Calculated properties

formula, space group, system, functional, ionization energy [eV]
BaSiN2, Cmce, "(001) surface, 11.3 Å film", HSE06@PBE, 4.06
HfZrO4, I41/a, "(110) surface, 3.6 Å film", DFT-PBEsol, 6.14